Q: What does optPBE-vdW give for a (100) slab of Ba2MgF6 in #139 (6.0 Å thick layer)?
A: The computed band gap is 5.64 eV.

Q: What does r²SCAN+rVV10 give for HfGeO4 in #18?
A: The computed band gap is 3.84 eV.